Within HSE06-D3(BJ)//r2SCAN+rVV10, the reaction Ti* + 4 F* + NH3(g) → Ti vacancy + TiF4(NH3)(g) at a top Ti atom (originally bonded to 4 O and 2 F) on anatase TiO₂(101) fluorinated to 10.3 F per nm² (in-plane supercell area: 1.16 nm2) (remark: not checked against measurements) is found to have an overall reaction energy per atom removed of 2.80 eV.